Formula, Case, Theory, Remark, Result
one added water molecule (whole or as two hydroxyls) in amorphous In-Ga-Zn oxide (In:Ga:Zn = 1:1:4), "Fermi level at the conduction band minimum, against water vapour", DD-PBE0, "a learned potential made the glass; not checked against measurements, and a related check on crystals missed; without dispersion", "standard deviation over sites beside voids of the formation energy (charge 0, as a whole molecule) 0.42 eV"
(O2)_i in low-density a-InGaZnO4 (ρ = 4.75 g cm⁻³), "Fermi level at the conduction band minimum, against O2 gas", HSE06, "a learned potential made the glass; not checked against measurements, and a related check on crystals missed; without dispersion", standard deviation over sites beside voids of the formation energy (charge 0) 0.01 eV; standard deviation over sites beside voids of the formation energy (charge -1) 0.26 eV; standard deviation over sites beside voids of the formation energy (charge -2) 0.36 eV